DFT results

hybrid DFT (HSE06) predicts that NaZn2AlTe4 (space group I-42m, tetragonal) (remark: without LO-TO splitting) has a highest Γ-point phonon frequency of 316 cm⁻¹. DFT-PBEsol gives Sc3Y2GaN6 (space group P3m1, trigonal) (keeping the Sc3In2GaN6 lattice) (remark: without LO-TO splitting) a highest Γ-point phonon frequency of 694 cm⁻¹. DFT-PBEsol gives GaAl2N3 (space group I-4m2, tetragonal) (under 1.5 GPa pressure) (remark: without LO-TO splitting) a highest Γ-point phonon frequency of 772 cm⁻¹. DFT (r2SCAN) gives Hf3Rh2Cu (space group P4/mmm) (remark: without LO-TO splitting) a highest Γ-point phonon frequency of 160 cm⁻¹. hybrid DFT (HSE06) predicts that Hg2Zn4S3Se3 (space group P3m1, trigonal) (remark: without LO-TO splitting) has a highest Γ-point phonon frequency of 328 cm⁻¹. vdW-DF-cx predicts that rhombohedral ZnIn2S4 (remark: without LO-TO splitting) has a highest Γ-point phonon frequency of 351 cm⁻¹. DFT-PBEsol gives CaAg2S4 (space group I41/a) (remark: without LO-TO splitting) a highest Γ-point phonon frequency of 359 cm⁻¹. HSEsol predicts that ZrNb4 (space group C2/m, monoclinic) (remark: without LO-TO splitting) has a highest Γ-point phonon frequency of 171 cm⁻¹.